DFT results

NbVZn4 (space group F-43m) was studied in r2SCAN, where its Nb-site V_zz equals 0.00 ×10²¹ V/m², its V-site V_zz equals 0.00 ×10²¹ V/m², its Zn-site V_zz equals 3.54 ×10²¹ V/m², its quadrupole asymmetry parameter for zinc equals 0.00, its Zn quadrupolar coupling constant C_Q (absolute value) equals 10.4 MHz and its highest ν_NQR(Zn) equals 3.13 MHz.

Within r2SCAN, CaSbF5 (space group Pbcm) is found to have a Ca-site V_zz of 1.45 ×10²¹ V/m², a quadrupole asymmetry parameter for calcium of 0.47, a Ca quadrupolar coupling constant C_Q (absolute value) of 1.43 MHz, a highest ν_NQR(Ca) of 0.300 MHz, a Sb-site V_zz of -33.1 ×10²¹ V/m² and a quadrupole asymmetry parameter for antimony of 0.28.

Ti4CeLaNa2O12 (space group C2) was studied in r2SCAN+U, where its Na-site V_zz equals 0.67 ×10²¹ V/m², its quadrupole asymmetry parameter for sodium equals 0.01, its Na quadrupolar coupling constant C_Q (absolute value) equals 1.68 MHz, its highest ν_NQR(Na) equals 0.840 MHz, its La-site V_zz equals 8.09 ×10²¹ V/m² and its quadrupole asymmetry parameter for lanthanum equals 0.02.

Within r2SCAN, RbMn(CN)3 (space group P21/c) is found to have a Rb-site V_zz of -1.40 ×10²¹ V/m², a quadrupole asymmetry parameter for rubidium of 0.50, a Rb quadrupolar coupling constant C_Q (absolute value) of 4.52 MHz and a highest ν_NQR(Rb) of 2.35 MHz.

Within r2SCAN, Ni2YGe (space group R-3m) is found to have an Y-site V_zz of -8.07 ×10²¹ V/m², a quadrupole asymmetry parameter for yttrium of 0.00, a Ni-site V_zz of 4.15 ×10²¹ V/m², a quadrupole asymmetry parameter for nickel of 0.00, a Ni quadrupolar coupling constant C_Q (absolute value) of 16.3 MHz and a highest ν_NQR(Ni) of 8.13 MHz.

C7H7NO5U (space group P-1) was studied in r2SCAN+rVV10, where its N-site V_zz equals -6.80 ×10²¹ V/m², its quadrupole asymmetry parameter for nitrogen equals 0.08, its N quadrupolar coupling constant C_Q (absolute value) equals 3.36 MHz, its highest ν_NQR(N) equals 2.59 MHz, its U-site V_zz equals 99.1 ×10²¹ V/m² and its quadrupole asymmetry parameter for uranium equals 0.03.

MoAlGe (space group P3212) was studied in r2SCAN, where its Mo-site V_zz equals -5.18 ×10²¹ V/m², its quadrupole asymmetry parameter for molybdenum equals 0.09, its Mo quadrupolar coupling constant C_Q (absolute value) equals 2.75 MHz, its highest ν_NQR(Mo) equals 0.825 MHz, its Al-site V_zz equals -2.35 ×10²¹ V/m² and its quadrupole asymmetry parameter for aluminum equals 0.25.

Within r2SCAN, Al5Pd4Mn (space group P4/mmm) is found to have a Mn-site V_zz of 2.42 ×10²¹ V/m², a quadrupole asymmetry parameter for manganese of 0.00, a Mn quadrupolar coupling constant C_Q (absolute value) of 19.3 MHz and a highest ν_NQR(Mn) of 5.78 MHz.

Within r2SCAN, SnZnSr (space group P6_3/mmc) is found to have a Sr-site V_zz of -0.15 ×10²¹ V/m², a quadrupole asymmetry parameter for strontium of 0.00, a Sr quadrupolar coupling constant C_Q (absolute value) of 1.13 MHz, a highest ν_NQR(Sr) of 0.188 MHz, a Zn-site V_zz of 9.96 ×10²¹ V/m² and a quadrupole asymmetry parameter for zinc of 0.00.

Ca2Au2Al3 (space group C2/m) was studied in r2SCAN, where its Ca-site V_zz equals -2.20 ×10²¹ V/m², its quadrupole asymmetry parameter for calcium equals 0.68, its Ca quadrupolar coupling constant C_Q (absolute value) equals 2.17 MHz and its highest ν_NQR(Ca) equals 0.443 MHz.

Within r2SCAN, ZrScN (space group P3m1) is found to have a Sc-site V_zz of -1.00 ×10²¹ V/m², a quadrupole asymmetry parameter for scandium of 0.00, a Sc quadrupolar coupling constant C_Q (absolute value) of 5.31 MHz, a highest ν_NQR(Sc) of 1.14 MHz, a Zr-site V_zz of 3.56 ×10²¹ V/m² and a quadrupole asymmetry parameter for zirconium of 0.00.

In4Mg2CaBa (space group R-3m) was studied in r2SCAN, where its Ba-site V_zz equals 0.29 ×10²¹ V/m², its quadrupole asymmetry parameter for barium equals 0.00, its Ba quadrupolar coupling constant C_Q (absolute value) equals 1.65 MHz, its highest ν_NQR(Ba) equals 0.824 MHz, its Ca-site V_zz equals -0.95 ×10²¹ V/m² and its quadrupole asymmetry parameter for calcium equals 0.00.

WBi2O6 (space group Aea2) was studied in r2SCAN, where its Bi-site V_zz equals -43.7 ×10²¹ V/m², its quadrupole asymmetry parameter for bismuth equals 0.44, its Bi quadrupolar coupling constant C_Q (absolute value) equals 445 MHz, its highest ν_NQR(Bi) equals 73.1 MHz, its W-site V_zz equals -38.0 ×10²¹ V/m² and its quadrupole asymmetry parameter for tungsten equals 0.35.

Bi2Sc2BaO (space group P4/mmm) was studied in r2SCAN+rVV10, where its O-site V_zz equals -1.94 ×10²¹ V/m², its quadrupole asymmetry parameter for oxygen equals 0.00, its O quadrupolar coupling constant C_Q (absolute value) equals 1.20 MHz and its highest ν_NQR(O) equals 0.360 MHz.

Zn3RhMg2 (space group R-3m) was studied in r2SCAN, where its Zn-site V_zz equals -8.82 ×10²¹ V/m², its quadrupole asymmetry parameter for zinc equals 0.13, its Zn quadrupolar coupling constant C_Q (absolute value) equals 26.0 MHz and its highest ν_NQR(Zn) equals 7.78 MHz.

Within r2SCAN, chalcopyrite CuTlSe2 is found to have a Se-site V_zz of -17.5 ×10²¹ V/m² and a quadrupole asymmetry parameter for selenium of 0.48.

Within r2SCAN, Mg5ZrAg6 (space group Immm) is found to have a Zr-site V_zz of 2.88 ×10²¹ V/m², a quadrupole asymmetry parameter for zirconium of 0.90, a Zr quadrupolar coupling constant C_Q (absolute value) of 12.3 MHz and a highest ν_NQR(Zr) of 3.30 MHz.

Pd6Au5As (space group Immm) was studied in r2SCAN, where its As-site V_zz equals 7.18 ×10²¹ V/m², its quadrupole asymmetry parameter for arsenic equals 0.10, its As quadrupolar coupling constant C_Q (absolute value) equals 54.0 MHz and its highest ν_NQR(As) equals 27.1 MHz.

Within r2SCAN+rVV10, La6As3P2Te (space group C2/m) is found to have a P-site V_zz of -0.20 ×10²¹ V/m², a quadrupole asymmetry parameter for phosphorus of 0.38, a Te-site V_zz of -1.14 ×10²¹ V/m² and a quadrupole asymmetry parameter for tellurium of 0.40.

Within r2SCAN+rVV10, FrVTe2 (space group C2/c) is found to have a Fr-site V_zz of 6.00 ×10²¹ V/m², a quadrupole asymmetry parameter for francium of 0.75, a V-site V_zz of 2.45 ×10²¹ V/m², a quadrupole asymmetry parameter for vanadium of 0.56, a V quadrupolar coupling constant C_Q (absolute value) of 3.08 MHz and a highest ν_NQR(V) of 0.639 MHz.

Within r2SCAN, Au2PtY (space group Cmcm) is found to have an Y-site V_zz of 6.80 ×10²¹ V/m² and a quadrupole asymmetry parameter for yttrium of 0.23.

Within r2SCAN, Sr4RhGa3 (space group Pmm2) is found to have a Rh-site V_zz of 4.77 ×10²¹ V/m² and a quadrupole asymmetry parameter for rhodium of 0.43.

Cs2ZrI2Br4 (space group I4/mmm) was studied in r2SCAN+rVV10, where its Br-site V_zz equals 10.8 ×10²¹ V/m², its quadrupole asymmetry parameter for bromine equals 0.06, its Br quadrupolar coupling constant C_Q (absolute value) equals 80.4 MHz and its highest ν_NQR(Br) equals 40.2 MHz.

Within r2SCAN+rVV10, ThLiKTe3 (space group P2_1/m) is found to have a K-site V_zz of 0.45 ×10²¹ V/m², a quadrupole asymmetry parameter for potassium of 0.57, a K quadrupolar coupling constant C_Q (absolute value) of 0.655 MHz, a highest ν_NQR(K) of 0.345 MHz, a Li-site V_zz of 0.035 ×10²¹ V/m² and a quadrupole asymmetry parameter for lithium of 0.81.

Zn2CaGe2 (space group P4/nmm) was studied in r2SCAN, where its Ca-site V_zz equals 0.99 ×10²¹ V/m², its quadrupole asymmetry parameter for calcium equals 0.00, its Ca quadrupolar coupling constant C_Q (absolute value) equals 0.972 MHz and its highest ν_NQR(Ca) equals 0.208 MHz.

MnHgNa2Cl6 (space group P2_1/c) was studied in r2SCAN+U, where its Na-site V_zz equals 0.50 ×10²¹ V/m², its quadrupole asymmetry parameter for sodium equals 0.99, its Na quadrupolar coupling constant C_Q (absolute value) equals 1.25 MHz, its highest ν_NQR(Na) equals 0.718 MHz, its Mn-site V_zz equals 1.22 ×10²¹ V/m² and its quadrupole asymmetry parameter for manganese equals 0.85.

Within r2SCAN, LaY2Fe (space group Pnma) is found to have a La-site V_zz of 19.5 ×10²¹ V/m², a quadrupole asymmetry parameter for lanthanum of 0.30, a La quadrupolar coupling constant C_Q (absolute value) of 97.0 MHz, a highest ν_NQR(La) of 20.6 MHz, an Y-site V_zz of -5.32 ×10²¹ V/m² and a quadrupole asymmetry parameter for yttrium of 0.41.

Within r2SCAN+rVV10, Ca(O2)2 (space group P2/m) is found to have a Ca-site V_zz of 2.46 ×10²¹ V/m², a quadrupole asymmetry parameter for calcium of 0.25, a Ca quadrupolar coupling constant C_Q (absolute value) of 2.42 MHz and a highest ν_NQR(Ca) of 0.516 MHz.

Within r2SCAN+rVV10, Ba2ZrSeS3 (space group Immm) is found to have a Ba-site V_zz of -6.27 ×10²¹ V/m², a quadrupole asymmetry parameter for barium of 0.04, a Ba quadrupolar coupling constant C_Q (absolute value) of 35.8 MHz, a highest ν_NQR(Ba) of 17.9 MHz, a Zr-site V_zz of 3.66 ×10²¹ V/m² and a quadrupole asymmetry parameter for zirconium of 0.23.

Within r2SCAN+rVV10, SnAu2BaSeS3 (space group P1) is found to have a Ba-site V_zz of -6.21 ×10²¹ V/m², a quadrupole asymmetry parameter for barium of 0.75, a Ba quadrupolar coupling constant C_Q (absolute value) of 35.5 MHz, a highest ν_NQR(Ba) of 19.3 MHz, a Sn-site V_zz of -1.74 ×10²¹ V/m² and a quadrupole asymmetry parameter for tin of 0.93.

Li3LuP2 (space group P-3m1) was studied in r2SCAN, where its Lu-site V_zz equals -2.25 ×10²¹ V/m², its quadrupole asymmetry parameter for lutetium equals 0.00, its Lu quadrupolar coupling constant C_Q (absolute value) equals 190 MHz, its highest ν_NQR(Lu) equals 40.7 MHz, its P-site V_zz equals 0.35 ×10²¹ V/m² and its quadrupole asymmetry parameter for phosphorus equals 0.00.

La2Mg3Pd2Al (space group Cm) was studied in r2SCAN, where its Al-site V_zz equals 1.09 ×10²¹ V/m², its quadrupole asymmetry parameter for aluminum equals 0.32, its Al quadrupolar coupling constant C_Q (absolute value) equals 3.87 MHz and its highest ν_NQR(Al) equals 1.14 MHz.